Formula, Symmetry, Case, Method, Result
C15 Co2Ta, -, "Co-site Sb, 1 out of 16", HSE, density of states within about 0.4 eV of the Fermi level 0.429 states/eV per atom; spin polarisation near the Fermi level 8.26 %; net spin moment of the cell 34.05 μB; largest spin moment on one atom 2.307 μB
NiCoHf2Si2, "R3m, rhombohedral", "Si-site Ge (next to 3 Co and 1 Ni), 1 out of 8", HSE, density of states within about 0.4 eV of the Fermi level 0.236 states/eV per atom; spin polarisation near the Fermi level -60.05 %; net spin moment of the cell 3.995 μB; largest spin moment on one atom 1.438 μB
TiNb5Ni6, Immm, -, r²SCAN, density of states within about 0.4 eV of the Fermi level 0.959 states/eV per atom
Sc2IrAg, Fm-3m, "neutral Ag-on-Sc antisite, 32-atom cell", HSE, density of states within about 0.4 eV of the Fermi level 0.460 states/eV per atom